Simulation summary

Crystal & Space group & Functional & Result \\
\hline
AgMgAlF6 & P-31c & r²SCAN & Vzz at the Al nucleus 0.30 ×10²¹ V/m²; asymmetry parameter of the electric field gradient at Al 0.00; Al quadrupolar coupling magnitude 1.05 MHz; max. NQR freq. (Al) 0.316 MHz; Vzz at the F nucleus 5.61 ×10²¹ V/m²; asymmetry parameter of the electric field gradient at F 0.87 \\
PdIr5S8 & F-43m & r²SCAN & Drude plasma frequency 2.66 eV; root-mean-square Fermi velocity 3.26 ×10⁵ m/s; resistivity–mean free path product (ρλ) 24.3 ×10⁻¹⁶ Ω m² \\
La2OS2 & Pnma & r2SCAN shifted to the HSE06 gap & refractive index extrapolated to infinite wavelength 2.33; ε∞ 5.44; real part of the complex refractive index at 589 nm 2.44; birefringence in the long-wavelength limit 0.095; birefringence value (Δn) at λ = 589 nm 0.118; constringence 16 \\
Zr2Pt2AlSb & I-42d & r²SCAN & bulk/shear modulus ratio 2.14; longitudinal wave velocity 4.94 km/s; shear sound velocity 2.65 km/s; Debye sound velocity vD 2.96 km/s; TD 320 K; minimal lattice thermal conductivity (k_min) 0.75 W m-1 K-1 \\